| Formula | Symmetry | Case | Method | Remark | Result |
|---|---|---|---|---|---|
| monoclinic GaTe | C2/m | +1.5% uniaxial strain along [010] | r2SCAN+D3(BJ) | - | lowest optical phonon at the zone centre (negative if imaginary) 40.82 cm⁻¹ |
| Ti2ZrNi4Sb4 | I-42m | +1.5% shear strain between [100] and [001] | PET-OMat-S (machine-learned potential) | - | lowest optical phonon at the zone centre (negative if imaginary) 94.52 cm⁻¹ |
| GaRuBa₂O₆ | Fm-3m | - | r2SCAN | not the ground state | lowest optical phonon at the zone centre (negative if imaginary) 134.2 cm⁻¹ |
| Ba2SrPbTe2S2 | P2/m | - | MS2 | doubtful | hole mass (harmonic mean over directions) 0.546 m_e |